BGa₃N₄ (#8) | an optimally tuned hybrid (PBE-based) | tuned fraction of short-range exact exchange: 21.6 % | position variance ⟨r²⟩ − ⟨r⟩² of the tuning Wannier function: 1.89 Å²
AgCd2InS4 (Cm) | an optimally tuned hybrid (PBE-based) | tuned fraction of short-range exact exchange: 27.8 % | position variance ⟨r²⟩ − ⟨r⟩² of the tuning Wannier function: 2.19 Å²
Ca2MgWO6 (P21/c) | an optimally tuned hybrid (PBE-based) | tuned fraction of short-range exact exchange: 25.6 % | position variance ⟨r²⟩ − ⟨r⟩² of the tuning Wannier function: 1.15 Å²
BCu₂InSe₄ (#82) | an optimally tuned hybrid (PBE-based) | tuned fraction of short-range exact exchange: 25.3 % | position variance ⟨r²⟩ − ⟨r⟩² of the tuning Wannier function: 5.06 Å²
Ba₃Lu₂O₆ (#139) | an optimally tuned hybrid (PBE-based) | tuned fraction of short-range exact exchange: 25.5 % | position variance ⟨r²⟩ − ⟨r⟩² of the tuning Wannier function: 1.50 Å²
ordered In₀.₇₅Al₀.₂₅N (#8) | an optimally tuned hybrid (PBE-based) | tuned fraction of short-range exact exchange: 17.7 % | position variance ⟨r²⟩ − ⟨r⟩² of the tuning Wannier function: 2.13 Å²
AgGaSe₄Zn₂ (#121) | an optimally tuned hybrid (PBE-based) | tuned fraction of short-range exact exchange: 32.8 % | position variance ⟨r²⟩ − ⟨r⟩² of the tuning Wannier function: 2.39 Å²
In₆MoO₁₂ (#148) | an optimally tuned hybrid (PBE-based) | tuned fraction of short-range exact exchange: 18.0 % | position variance ⟨r²⟩ − ⟨r⟩² of the tuning Wannier function: 1.25 Å²